Computed values

1. rock-salt ZnO: r2SCAN meta-GGA lattice thermal conductivity along the most conductive direction at 300 K (BTE, r2SCAN) 10.27 W m⁻¹ K⁻¹
2. hexagonal NaBeP (P-6m2, hexagonal), temperature: 300: r2SCAN+rVV10 lattice thermal conductivity along the most conductive direction at 300 K (BTE, r2SCAN) 18.81 W m⁻¹ K⁻¹, direction-averaged phonon thermal conductivity of the isotopically pure crystal at 300 K from the Boltzmann transport equation with r2SCAN 14.61 W m⁻¹ K⁻¹, 4-phonon to total scattering rate ratio for heat-carrying modes (phonon BTE, r2SCAN, 300 K) 27.0 %, phonon MFP at 50% of cumulative κL at 300 K from the Boltzmann transport equation with r2SCAN 18.9 nm, r2SCAN phonon thermal conductivity in the a direction at 300 K from Boltzmann transport theory 18.81 W m⁻¹ K⁻¹, lattice thermal conductivity along the b axis at 300 K (BTE, r2SCAN) 18.81 W m⁻¹ K⁻¹
3. tetragonal MgBeTe2 (I-42d, tetragonal): r2SCAN+rVV10 lattice thermal conductivity along the most conductive direction at 300 K (BTE, r2SCAN) 15.98 W m⁻¹ K⁻¹
4. ZnMnS2 (P-4m2), temperature: 300: r2SCAN meta-GGA (remark: without scattering by spins) lattice thermal conductivity along the most conductive direction at 300 K (BTE, r2SCAN) 23.26 W m⁻¹ K⁻¹, direction-averaged phonon thermal conductivity of the isotopically pure crystal at 300 K from the Boltzmann transport equation with r2SCAN 23.86 W m⁻¹ K⁻¹, r2SCAN phonon thermal conductivity in the a direction at 300 K from Boltzmann transport theory 23.26 W m⁻¹ K⁻¹, lattice thermal conductivity along the b axis at 300 K (BTE, r2SCAN) 23.26 W m⁻¹ K⁻¹, lattice contribution to the c-axis thermal conductivity at 300 K from Boltzmann transport theory at the r2SCAN level 21.94 W m⁻¹ K⁻¹
5. trigonal BeSeO4 (P3121, trigonal): r2SCAN+rVV10 lattice thermal conductivity along the most conductive direction at 300 K (BTE, r2SCAN) 9.91 W m⁻¹ K⁻¹
6. tetragonal Zr10Co9CuSn2Bi8 (P-4, tetragonal), temperature: 300: r2SCAN meta-GGA lattice thermal conductivity along the most conductive direction at 300 K (BTE, r2SCAN) 11.35 W m⁻¹ K⁻¹, direction-averaged phonon thermal conductivity of the isotopically pure crystal at 300 K from the Boltzmann transport equation with r2SCAN 9.82 W m⁻¹ K⁻¹, 4-phonon to total scattering rate ratio for heat-carrying modes (phonon BTE, r2SCAN, 300 K) 2.6 %, phonon MFP at 50% of cumulative κL at 300 K from the Boltzmann transport equation with r2SCAN 75.5 nm, r2SCAN phonon thermal conductivity in the a direction at 300 K from Boltzmann transport theory 8.78 W m⁻¹ K⁻¹, lattice thermal conductivity along the b axis at 300 K (BTE, r2SCAN) 8.78 W m⁻¹ K⁻¹
7. ZrSnO4 (Cmmm), temperature: 300, grain: 20: r2SCAN meta-GGA lattice thermal conductivity along the most conductive direction at 300 K (BTE, r2SCAN) 30.27 W m⁻¹ K⁻¹, direction-averaged phonon thermal conductivity of the isotopically pure crystal at 300 K from the Boltzmann transport equation with r2SCAN 22.93 W m⁻¹ K⁻¹, 4-phonon to total scattering rate ratio for heat-carrying modes (phonon BTE, r2SCAN, 300 K) 4.4 %, phonon MFP at 50% of cumulative κL at 300 K from the Boltzmann transport equation with r2SCAN 52.6 nm, r2SCAN phonon thermal conductivity in the a direction at 300 K from Boltzmann transport theory 18.57 W m⁻¹ K⁻¹, lattice thermal conductivity along the b axis at 300 K (BTE, r2SCAN) 18.20 W m⁻¹ K⁻¹
8. orthorhombic CuPd2O3 (Cccm, orthorhombic), temperature: 300: r2SCAN+rVV10 (remark: without scattering by spins) lattice thermal conductivity along the most conductive direction at 300 K (BTE, r2SCAN) 65.97 W m⁻¹ K⁻¹, direction-averaged phonon thermal conductivity of the isotopically pure crystal at 300 K from the Boltzmann transport equation with r2SCAN 62.74 W m⁻¹ K⁻¹, r2SCAN phonon thermal conductivity in the a direction at 300 K from Boltzmann transport theory 48.65 W m⁻¹ K⁻¹, lattice thermal conductivity along the b axis at 300 K (BTE, r2SCAN) 65.97 W m⁻¹ K⁻¹, lattice contribution to the c-axis thermal conductivity at 300 K from Boltzmann transport theory at the r2SCAN level 60.74 W m⁻¹ K⁻¹
9. tetragonal CuZn2GaSe4 (I-4, tetragonal), temperature: 300: r2SCAN meta-GGA lattice thermal conductivity along the most conductive direction at 300 K (BTE, r2SCAN) 9.50 W m⁻¹ K⁻¹, direction-averaged phonon thermal conductivity of the isotopically pure crystal at 300 K from the Boltzmann transport equation with r2SCAN 9.55 W m⁻¹ K⁻¹, 4-phonon to total scattering rate ratio for heat-carrying modes (phonon BTE, r2SCAN, 300 K) 12.9 %, phonon MFP at 50% of cumulative κL at 300 K from the Boltzmann transport equation with r2SCAN 164.4 nm, r2SCAN phonon thermal conductivity in the a direction at 300 K from Boltzmann transport theory 9.50 W m⁻¹ K⁻¹, lattice thermal conductivity along the b axis at 300 K (BTE, r2SCAN) 9.50 W m⁻¹ K⁻¹
10. lizardite-1T (Mg3Si2O5(OH)4): r2SCAN+rVV10 lattice thermal conductivity along the most conductive direction at 300 K (BTE, r2SCAN) 20.22 W m⁻¹ K⁻¹
11. CuAu-ordered GaAlAs2, temperature: 300: r2SCAN meta-GGA lattice thermal conductivity along the most conductive direction at 300 K (BTE, r2SCAN) 45.67 W m⁻¹ K⁻¹, direction-averaged phonon thermal conductivity of the isotopically pure crystal at 300 K from the Boltzmann transport equation with r2SCAN 44.28 W m⁻¹ K⁻¹, 4-phonon to total scattering rate ratio for heat-carrying modes (phonon BTE, r2SCAN, 300 K) 10.3 %, phonon MFP at 50% of cumulative κL at 300 K from the Boltzmann transport equation with r2SCAN 244.5 nm, r2SCAN phonon thermal conductivity in the a direction at 300 K from Boltzmann transport theory 45.67 W m⁻¹ K⁻¹, lattice thermal conductivity along the b axis at 300 K (BTE, r2SCAN) 45.67 W m⁻¹ K⁻¹ [measured: Al0.5Ga0.5As (alloy, F-43m): thermal conductivity = 11 W/(m K) (alloy)]
12. orthorhombic SnO2 (Pbca, orthorhombic), temperature: 300: r2SCAN meta-GGA lattice thermal conductivity along the most conductive direction at 300 K (BTE, r2SCAN) 20.16 W m⁻¹ K⁻¹, direction-averaged phonon thermal conductivity of the isotopically pure crystal at 300 K from the Boltzmann transport equation with r2SCAN 19.93 W m⁻¹ K⁻¹, 4-phonon to total scattering rate ratio for heat-carrying modes (phonon BTE, r2SCAN, 300 K) 3.0 %, phonon MFP at 50% of cumulative κL at 300 K from the Boltzmann transport equation with r2SCAN 86.2 nm, r2SCAN phonon thermal conductivity in the a direction at 300 K from Boltzmann transport theory 17.99 W m⁻¹ K⁻¹, lattice thermal conductivity along the b axis at 300 K (BTE, r2SCAN) 20.16 W m⁻¹ K⁻¹ [measured: SnO2 (rutile, P42/mnm): thermal conductivity = 55 W/(m K) (in the basal plane)]
13. Ge2SiAs (R-3): r2SCAN+D4 lattice thermal conductivity along the most conductive direction at 300 K (BTE, r2SCAN) 17.65 W m⁻¹ K⁻¹
14. monoclinic CuCdAuSiTe4 (Pc, monoclinic): r2SCAN+rVV10 lattice thermal conductivity along the most conductive direction at 300 K (BTE, r2SCAN) 0.56 W m⁻¹ K⁻¹
15. orthorhombic MgBeSiO4 (Cmcm, orthorhombic), temperature: 300: r2SCAN meta-GGA lattice thermal conductivity along the most conductive direction at 300 K (BTE, r2SCAN) 49.35 W m⁻¹ K⁻¹, direction-averaged phonon thermal conductivity of the isotopically pure crystal at 300 K from the Boltzmann transport equation with r2SCAN 32.82 W m⁻¹ K⁻¹, 4-phonon to total scattering rate ratio for heat-carrying modes (phonon BTE, r2SCAN, 300 K) 4.0 %, phonon MFP at 50% of cumulative κL at 300 K from the Boltzmann transport equation with r2SCAN 52.5 nm, r2SCAN phonon thermal conductivity in the a direction at 300 K from Boltzmann transport theory 25.95 W m⁻¹ K⁻¹, lattice thermal conductivity along the b axis at 300 K (BTE, r2SCAN) 20.92 W m⁻¹ K⁻¹
16. orthorhombic KInSb3P (Pnma, orthorhombic), temperature: 300: r2SCAN meta-GGA lattice thermal conductivity along the most conductive direction at 300 K (BTE, r2SCAN) 3.18 W m⁻¹ K⁻¹, direction-averaged phonon thermal conductivity of the isotopically pure crystal at 300 K from the Boltzmann transport equation with r2SCAN 1.57 W m⁻¹ K⁻¹, 4-phonon to total scattering rate ratio for heat-carrying modes (phonon BTE, r2SCAN, 300 K) 12.4 %, phonon MFP at 50% of cumulative κL at 300 K from the Boltzmann transport equation with r2SCAN 14.3 nm, r2SCAN phonon thermal conductivity in the a direction at 300 K from Boltzmann transport theory 0.70 W m⁻¹ K⁻¹, lattice thermal conductivity along the b axis at 300 K (BTE, r2SCAN) 3.18 W m⁻¹ K⁻¹
17. ZrSn3O8 (Pmn21): r2SCAN meta-GGA lattice thermal conductivity along the most conductive direction at 300 K (BTE, r2SCAN) 33.88 W m⁻¹ K⁻¹, κ_lat/α_linear (r2SCAN, 300 K) 7.63 MW/m
18. monoclinic SrPt2As2 (P21/c, monoclinic), temperature: 300: r2SCAN meta-GGA lattice thermal conductivity along the most conductive direction at 300 K (BTE, r2SCAN) 7.71 W m⁻¹ K⁻¹, direction-averaged phonon thermal conductivity of the isotopically pure crystal at 300 K from the Boltzmann transport equation with r2SCAN 6.65 W m⁻¹ K⁻¹, 4-phonon to total scattering rate ratio for heat-carrying modes (phonon BTE, r2SCAN, 300 K) 5.2 %, phonon MFP at 50% of cumulative κL at 300 K from the Boltzmann transport equation with r2SCAN 30.9 nm, r2SCAN phonon thermal conductivity in the a direction at 300 K from Boltzmann transport theory 6.63 W m⁻¹ K⁻¹, lattice thermal conductivity along the b axis at 300 K (BTE, r2SCAN) 6.76 W m⁻¹ K⁻¹
19. Al2H3F3 (P1), temperature: 300: r2SCAN meta-GGA lattice thermal conductivity along the most conductive direction at 300 K (BTE, r2SCAN) 22.65 W m⁻¹ K⁻¹, direction-averaged phonon thermal conductivity of the isotopically pure crystal at 300 K from the Boltzmann transport equation with r2SCAN 18.56 W m⁻¹ K⁻¹, 4-phonon to total scattering rate ratio for heat-carrying modes (phonon BTE, r2SCAN, 300 K) 9.2 %, phonon MFP at 50% of cumulative κL at 300 K from the Boltzmann transport equation with r2SCAN 22.5 nm, r2SCAN phonon thermal conductivity in the a direction at 300 K from Boltzmann transport theory 21.72 W m⁻¹ K⁻¹, lattice thermal conductivity along the b axis at 300 K (BTE, r2SCAN) 18.31 W m⁻¹ K⁻¹
20. 3C-GeC, temperature: 300, grain: 20: r2SCAN meta-GGA lattice thermal conductivity along the most conductive direction at 300 K (BTE, r2SCAN) 286.72 W m⁻¹ K⁻¹, direction-averaged phonon thermal conductivity of the isotopically pure crystal at 300 K from the Boltzmann transport equation with r2SCAN 1172.33 W m⁻¹ K⁻¹, 4-phonon to total scattering rate ratio for heat-carrying modes (phonon BTE, r2SCAN, 300 K) 2.0 %, phonon MFP at 50% of cumulative κL at 300 K from the Boltzmann transport equation with r2SCAN 436.3 nm, r2SCAN phonon thermal conductivity in the a direction at 300 K from Boltzmann transport theory 286.72 W m⁻¹ K⁻¹, lattice thermal conductivity along the b axis at 300 K (BTE, r2SCAN) 286.72 W m⁻¹ K⁻¹
21. monoclinic K2NaTlZn6O8 (P21, monoclinic): r2SCAN meta-GGA lattice thermal conductivity along the most conductive direction at 300 K (BTE, r2SCAN) 1.38 W m⁻¹ K⁻¹
22. tetragonal Ca3CdO4 (I4/mmm, tetragonal), temperature: 300: r2SCAN meta-GGA lattice thermal conductivity along the most conductive direction at 300 K (BTE, r2SCAN) 12.85 W m⁻¹ K⁻¹, direction-averaged phonon thermal conductivity of the isotopically pure crystal at 300 K from the Boltzmann transport equation with r2SCAN 12.87 W m⁻¹ K⁻¹, 4-phonon to total scattering rate ratio for heat-carrying modes (phonon BTE, r2SCAN, 300 K) 10.0 %, phonon MFP at 50% of cumulative κL at 300 K from the Boltzmann transport equation with r2SCAN 354.0 nm, r2SCAN phonon thermal conductivity in the a direction at 300 K from Boltzmann transport theory 12.85 W m⁻¹ K⁻¹, lattice thermal conductivity along the b axis at 300 K (BTE, r2SCAN) 12.85 W m⁻¹ K⁻¹
23. BePtS2 (P-4m2), temperature: 300: r2SCAN meta-GGA lattice thermal conductivity along the most conductive direction at 300 K (BTE, r2SCAN) 61.76 W m⁻¹ K⁻¹, direction-averaged phonon thermal conductivity of the isotopically pure crystal at 300 K from the Boltzmann transport equation with r2SCAN 48.46 W m⁻¹ K⁻¹, 4-phonon to total scattering rate ratio for heat-carrying modes (phonon BTE, r2SCAN, 300 K) 4.9 %, phonon MFP at 50% of cumulative κL at 300 K from the Boltzmann transport equation with r2SCAN 136.8 nm, r2SCAN phonon thermal conductivity in the a direction at 300 K from Boltzmann transport theory 61.76 W m⁻¹ K⁻¹, lattice thermal conductivity along the b axis at 300 K (BTE, r2SCAN) 61.76 W m⁻¹ K⁻¹
24. rhombohedral ZnBe4Te5 (R3m, rhombohedral), temperature: 300: r2SCAN meta-GGA lattice thermal conductivity along the most conductive direction at 300 K (BTE, r2SCAN) 31.54 W m⁻¹ K⁻¹, direction-averaged phonon thermal conductivity of the isotopically pure crystal at 300 K from the Boltzmann transport equation with r2SCAN 32.16 W m⁻¹ K⁻¹, 4-phonon to total scattering rate ratio for heat-carrying modes (phonon BTE, r2SCAN, 300 K) 8.6 %, phonon MFP at 50% of cumulative κL at 300 K from the Boltzmann transport equation with r2SCAN 105.5 nm, r2SCAN phonon thermal conductivity in the a direction at 300 K from Boltzmann transport theory 31.54 W m⁻¹ K⁻¹, lattice thermal conductivity along the b axis at 300 K (BTE, r2SCAN) 31.54 W m⁻¹ K⁻¹